Formula & Symmetry & System & Theory & Remark & Result \\
\hline
scheelite-type KTcO4 & I41/a & - & r2SCAN & - & density 3.31 g/cm³; energy above competing phases -158 meV/atom; cohesive energy 4.92 eV/atom \\
germanium(II) sulfide (GeS) & P6$_{3}$mc, hexagonal & - & r2SCAN+D4 & - & barrier to sliding 1.19 meV/Å² \\
HfCuCsBr$_{6}$ & P1, triclinic & element: Cu, temperature: 600, vacancies: 0 & PET-MAD corrected by r2SCAN+rVV10, by classical dynamics & an upper limit & log tracer diffusion coefficient of Cu (or its upper limit) at 600 K in the perfect crystal -5.69 log₁₀ of cm²/s; log10 of Cu's ionic conductivity (or its upper limit) at 600 K in the perfect crystal, in dynamics under a potential corrected by DFT -1.53 S/cm \\
AlGaS$_{3}$ & C2/m, monoclinic & - & HSE06+D3 & - & magnetic moment 0.00 μB per atom \\